Simulation summary

r2SCAN+rVV10 gives ZnGe4O9 (space group C2) a hole mass (harmonic mean over directions) of 7.075 m_e.

r2SCAN gives ScPdGa (space group #187) a density of states within about 0.2 eV of the Fermi level of 0.542 states/eV per atom, a mean Fermi velocity of 4.730 10⁵ m/s, a Drude plasma energy (mean over directions) of 4.703 eV, a Drude plasma energy (in the basal plane) of 4.279 eV, a Drude plasma energy (along c) of 5.452 eV and a resistivity times mean free path, ρλ (mean over directions) of 12.34 10⁻¹⁶ Ω m².